r2SCAN+rVV10 run on wurtzite GaN with Mg on 16.7% of the cation sites and Hf on 16.7% of the cation sites, (0001) film at 0% biaxial strain, one quasi-random Ga32Mg8Hf8N48 cell, single domain finished: clamped-ion piezoelectric constant e33 = -0.77 C/m², internal-strain part of the piezoelectric constant e33 = 2.43 C/m², clamped-ion elastic constant C33 = 390 GPa
r2SCAN+rVV10 run on polar o-HfO₂ co-doped on the cation sublattice with Ba (3.12%) and Ta (6.25%), stress-free, one quasi-random Hf29Ta2BaO64 cell, single domain, axis 1 the long one and 3 along the polarization as counted from fluorite finished: clamped-ion piezoelectric constant e33 = 0.62 C/m², internal-strain part of the piezoelectric constant e33 = -2.11 C/m², clamped-ion elastic constant C33 = 445 GPa